formula	space group	functional	hull distance [meV atom⁻¹]	crystal binding energy relative to isolated atoms [eV per atom]	crystal density [g/cc]
Ba(BrO3)2	C2/c, no. 15	r2SCAN	119	3.16	3.99